With rev-vdW-DF2, we obtain for a bilayer of WSiGeN4 (N-Ge-N-W-N-Si-N from the bottom) on WSiGeN4 (N-Si-N-W-N-Ge-N from the bottom) in AbBcBbA CbBaBbC stacking (sites lettered from the bottom, anions in capitals) (remark: not checked against measurements) a stacking energy relative to AbBcBbA BaAcAaB of 31.10 meV per unit cell, an interlayer separation measured between the facing planes of atoms of 2.998 angstrom, an interlayer shear mode frequency in the rigid-layer approximation of 8.9 cm^-1 and a rigid-layer breathing mode frequency of 22.9 cm^-1.